Simulation summary

Crystal  Symmetry  System  Functional  Remark  Result
Sn₂Si₂CGe₃  R3m  under biaxial strain of -3% in the (0001) plane, other dimensions fixed  PET-MAD-S 1.6 (machine-learned potential)  -  E_strain 22.77 meV/atom; average in-plane normal stress (+ tensile, − compressive) -6.055 GPa
Cd₂ZnTe₃  I4̄m2  -2% [001] uniaxial strain  bond-order (force field)  -  E_strain 1.323 meV/atom; axial stress under uniaxial loading (tensile positive) -0.655 GPa
NaMnAs  P4/nmm  -2.4% biaxial strain in the (110) plane  MACE-MPA-0+D3(BJ) (machine-learned potential)  doubtful: it relaxed to a cell whose proportions differ from the given one's by over 8%  E_strain 6.559 meV/atom; average in-plane normal stress (+ tensile, − compressive) -2.553 GPa
In3GaSe3S  P3m1  +2% biaxial strain in the (0001) plane  rVV10  -  E_strain 5.175 meV/atom; average in-plane normal stress (+ tensile, − compressive) 1.411 GPa
FeNiGe₂  Pmc2₁  (001) in-plane biaxial strain of -1.5%  PET-OMat-S (machine-learned potential)  -  E_strain 3.145 meV/atom; average in-plane normal stress (+ tensile, − compressive) -2.605 GPa
Sr₂InTaO₆  C2/m  (100) in-plane biaxial strain of +1%  PBEsol  -  E_strain 2.400 meV/atom; average in-plane normal stress (+ tensile, − compressive) 3.040 GPa
HfTi₂VO₈  Cm  (001) in-plane biaxial strain of -1.5%  SevenNet-0+D3(BJ) (machine-learned potential)  -  E_strain 4.861 meV/atom; average in-plane normal stress (+ tensile, − compressive) -4.133 GPa
TaMo  Cmmm  (100) in-plane biaxial strain of +2.25%  EAM (force field)  -  E_strain 16.91 meV/atom; average in-plane normal stress (+ tensile, − compressive) 7.139 GPa